First-principles data

Crystal  Space group  Theory  Result
cobalt diboride  Pmmn  MS-B86bl  ΔH_f -0.07 eV per atom
InAgSeTe  R-3m  DFT-LDA  average DOS within approximately ±0.2 eV of the Fermi level 0.269 states/eV per atom